| Formula | System | Theory | Remark | Molecular adsorption energy (negative if bound) [eV] |
|---|---|---|---|---|
| amorphous SiO2 with 4.1 OH per nm², carrying the product of O-H* + Mo(MeCp)(CO)2(NO) → O-Mo(CO)2(NO)* + MeCpH | H2 adsorbed, surface cell area 1.45 nm² | HSE06-D3(BJ)//r2SCAN+rVV10 | not checked against measurements; one patch of a glass that a learned potential made; the slab has a lower form | -0.32 |
| a-HfO2 slab with 6.7 surface OH per nm² | H2O adsorbed on a full inhibitor layer of butyltrihydroxysilane (bound by Si(nBu)(OH)3 + OH* → SiC4H11O3* + H2O; 4.2 per nm²), surface cell area 1.19 nm² | r2SCAN+rVV10 | this method missed its lab check on layers' densities and losses; one patch of a glass that a learned potential made; the reference surface relaxed to a lower form | -0.88 |
| TiN(111) ending in a complete oxygen layer at the would-be nitrogen sites, with every third O atom bonded to H | WCl5 adsorbed, surface cell area 0.93 nm² | optB88-vdW//r2SCAN+rVV10 | not checked against measurements; crowded by its periodic images; includes a surface proton's move; the adsorbed molecule is an ion | -1.45 |
| clean (0001) facet of Ru | RuO4 adsorbed on a full inhibitor layer of octylphosphonic acid (bound by OctPO3H2 → PC8H18O3* + ½ H2; 5.7 per nm²), surface cell area 1.57 nm² | r2SCAN+rVV10 | not checked against measurements; includes a rearrangement of the surface | -0.94 |